Q: What does PBE give for orthorhombic O6Pb2ScTa (Amm2, orthorhombic) (biaxially strained by +4.5% in the (100) plane)?
A: The average electron effective mass is 0.49 m0.